[TM] ScCo4Al8 in I4/mmm, Sc_Co^{×} defect, 26-atom cell, from the pure elements (remark: doubtful: it includes the strain energy of another functional's geometry): defect formation energy = 2.14 eV
[LDA] La3Ni8Sn in Cm, V_Ni^{×} defect (site 4 of 4), 36-atom cell, from the pure elements (remark: doubtful: it includes the strain energy of another functional's geometry): defect formation energy = 1.14 eV